{"compound": "a-InGaZnO4 cooled at a rate of 270 × 10¹² K/s", "system": "Zn atom (bonded to 3 O and 1 H; to 4 O without the defect; 1.79 Å from the defect) at an O vacancy holding one H (charge +1; as H on metal; the missing O was bonded to 1 In, 1 Ga and 2 Zn; nearest metals Ga at 1.9 Å, In at 2.2 Å, Zn at 2.3 Å, Zn at 2.5 Å and Zn at 3.6 Å)", "method": "r2SCAN", "remark": "such values missed their lab check; a learned potential made the glass; includes a lasting rearrangement of the glass", "nuclear quadrupole coupling constant C_Q of ⁶⁷Zn [MHz]": -31.7, "quadrupolar asymmetry parameter η_Q": 0.23}